Simulation summary

According to the study of a defect (r²SCAN+rVV10, against HSE06's band edges), interstitial H in PbThI6 (space group P-31c) has a defect formation energy at mid-gap under the most favorable growth conditions of 1.82 eV.

According to r2SCAN, orthorhombic As1 Cs1 Ni1 (space group Pnma, orthorhombic) (remark: the magnetic order is undecided) has a highest magnetic moment on any atom of 0.29 μB, a magnetisation μ$_{0M}$ of 0.00 T, an absolute DOS spin polarization at E$_{F}$ of 0.0 % and an energy of the lowest non-ferromagnetic order relative to the ferromagnetic state of -1 meV per magnetic atom.